DFT results

1. nickel disilicide (space group Fm-3m, No. 225), fluorite-type structure, in tension along [100], other stresses relaxed: RPBE (remark: the same calculation in r2SCAN missed its lab check; in r2SCAN an instability sets in before the peak) theoretical tensile strength, taken at the first true-stress peak 26.6 GPa
2. amorphous oxide of Ga and Zn in the atomic ratio 1:2, Zn atom (neighbours O at 1.90, 1.95 and 2.01 Å; H at 1.66 Å; nearest metal Zn at 2.81 Å; 1.66 Å from the defect) at an O vacancy holding one H (charge -1; as H on metal; the missing O was bonded to 4 Zn; nearest metals Zn at 1.7 Å, Zn at 2.0 Å, Zn at 2.3 Å, Zn at 2.7 Å and Zn at 3.3 Å): r2SCAN (remark: such values missed their lab check; a learned potential made the glass; it may ionize in a larger cell; metals trap two of the electrons, and in HSE06 such forms are almost never as stable as charge +1; includes a lasting rearrangement of the glass) ⁶⁷Zn quadrupole coupling C_Q (eQV_zz/h) 17.3 MHz, electric field gradient asymmetry parameter 0.51